Computed values

crystal  system  functional  substitution energy [eV]
alpha-BaZrP2O8  point defect Cl_O (site 2 of 3), 1 in 32  HSE06 hybrid DFT  4.6